formula  case  functional  remark  result
W(110) slab with a p(2×1) array of O adatoms in threefold-coordinated hollows (½ monolayer)  C atom (in C2H5S; bonded to 2 H, C and S) of reacted EtSH (split into C2H5S (on W) and H (on W)), coverage 0.88 per nm²  PBEsol ΔSCF on r2SCAN+rVV10 geometries  its lab check passed, but had no case like this; other products may be lower  core-level C 1s binding energy (from the Fermi level, calibrated to one measured line) 284.75 eV
bare, unpassivated NiSi(010) (space group No. 62, Pnma setting, b shortest)  C atom (bonded to 2 H and O, and to Si of the surface) of intact adsorbed HCHO, coverage 0.89 per nm²  r2SCAN ΔSCF on r2SCAN+rVV10 geometries  its lab check passed, but had no case like this; the thin slab distorts; the surface is metastable, as it has a lower form  core-level C 1s binding energy (from the Fermi level, calibrated to one measured line) 285.05 eV
Si(100)(2×1) with 0.5 ML OH and 0.5 ML H paired on each dimer, with OH confined to one side of the row  C atom (in C4H12NSi; bonded to 2 H, N and C; one of 2 alike) of the adsorbed product of the step O-H* + SiH2(NEt2)2 → O-SiH2(NEt2)* + HNEt2, coverage 0.85 per nm²  HSE06 ΔSCF on r2SCAN+rVV10 geometries  its lab check passed, but had no case like this; the surface is metastable, as it has a lower form; the product may have lower forms  core-level C 1s binding energy (from the vacuum level of the adsorbate-free surface, calibrated to one measured line) 290.64 eV
α-cristobalite SiO2(101) slab with single (Q3) silanols at a coverage of 4.9 nm⁻²  C atom (in C10H28GeO2SbSi2; bonded to 3 H and C; one of 2 alike) of the adsorbed product of the step O-Ge(OEt)3* + Sb(SiMe3)3 → O-Ge(OEt)2(Sb(SiMe3)2)* + SiMe3(OEt) (earlier: Ge(OEt)4 binds at O-H and loses OEt as EtOH), coverage 0.61 per nm²  r2SCAN ΔSCF on r2SCAN+rVV10 geometries  its lab check passed, but had no case like this; the product may have lower forms; less sure, as electrons probably drifted into a level that the hole pulls down  core-level C 1s binding energy (from the vacuum level of the adsorbate-free surface, calibrated to one measured line) 290.31 eV
hydroxylated α-Al2O3(0001), with 15.3 bridging OH per nm²  C atom (in a molecule with no bond to the surface; bonded to 2 H, O and C) of intact adsorbed SiMe3(OEt), coverage 0.73 per nm²  HSE06 ΔSCF on r2SCAN+rVV10 geometries  its lab check passed, but had no case like this  core-level C 1s binding energy (from the vacuum level of the adsorbate-free surface, calibrated to one measured line) 291.29 eV
amorphous HfO2 surface with F at an areal density of 6.7 atoms/nm²  C atom (bonded to 3 H and C; one of 2 alike) of intact adsorbed acetylacetone (enol), coverage 0.84 per nm²  PBEsol ΔSCF on r2SCAN+rVV10 geometries  its lab check passed, but had no case like this; one small patch, and a learned potential made the glass; the surface is metastable, as it has a lower form  core-level C 1s binding energy (from the vacuum level of the adsorbate-free surface, calibrated to one measured line) 291.40 eV
hydroxylated anatase TiO2(001) surface (4.7 terminal OH/nm²)  C atom (in C4H13N2OTi; bonded to 3 H and N; one of 4 alike) of the adsorbed product of the step O-Ti(NMe2)3* + OH → O-Ti(NMe2)2(OH)* + NMe2 (earlier: Ti(NMe2)4 binds at O-H and loses NMe2 as HNMe2), coverage 0.78 per nm²  r2SCAN ΔSCF on r2SCAN+rVV10 geometries  its lab check passed, but had no case like this; the real surface's full reconstruction is left out; the product may have lower forms  core-level C 1s binding energy (from the vacuum level of the adsorbate-free surface, calibrated to one measured line) 290.50 eV
Ru(0001), with a full layer of H in fcc hollows  C atom (in a molecule with no bond to the surface; bonded to 3 H and Si; one of 2 alike) of intact adsorbed SiMe2(NMe2)2, coverage 0.99 per nm²  r2SCAN ΔSCF on r2SCAN+rVV10 geometries  its lab check passed, but had no case like this; at best metastable, as a reacted form is lower; the hole is probably overscreened in this small cell; a charge-transfer final state, so the main line may lie higher  core-level C 1s binding energy (from the Fermi level, calibrated to one measured line) 284.66 eV